r2SCAN run on orthorhombic Ho2SiO4Se [Pbcm, No. 57] finished: specific isochoric heat capacity cv at T = 298 K = 0.300 J g⁻¹ K⁻¹
HSE06 run on triclinic Na2Cu5Si4O14 [P-1, No. 2] finished: high-frequency relative permittivity = 2.99, index of refraction (n) = 1.73, Δn = 0.164, reflectance in the transparent region below the gap = 0.071, αel = 28.5 Å³ per formula unit
r²SCAN and r²SCAN+rVV10 run on Mg2Sn2As3P [C2] (remark: signs depend on the cell's orientation) finished: Pockels coefficient r61 = -2.68 pm/V, Pockels coefficient r43 = 2.62 pm/V, Pockels coefficient r12 = -2.55 pm/V, Pockels coefficient r32 = 2.50 pm/V, Pockels coefficient r41 = 2.46 pm/V, Pockels coefficient r63 = 2.27 pm/V
r²SCAN+U run on monoclinic Ca4VF10 [C2/m, No. 12], T = 300 K finished: cubic anharmonic force as a percentage of the harmonic force at classical thermal displacements = 19, Γ_4ph as a percentage of Γ_total for heat-carrying phonons = 8, percentage contribution of tunneling to thermal conductivity = 27